Calculated properties

* RbCdIrBrCl5 [P1]: r2SCAN meta-GGA atomic volume 30.6 Å^3/atom
* Al4Ga3InSb8 [#160]: DFT (PBEsol) atomic volume 29.6 Å^3/atom